Computed values

Task: estimate the DFT-r2SCAN result for Ba1 Ca1 N4 Ti2 [P4mm].
Answer: magnitude of e²qQ/h at the Ca site 1.64 MHz and highest nuclear quadrupole resonance frequency of calcium 0.352 MHz

Q: What does r2SCAN+rVV10 give for K3 Po3 Se1 Ta1 [R3m]?
A: The cell volume per atom is 38.3 Å^3/atom.